ordered Cd₀.₅Mg₀.₅Te (Pmmm), in the CdMnTe₂ lattice | TPSS (remark: doubtful) | density of states within about 0.4 eV of the Fermi energy 0.180 states/eV per atom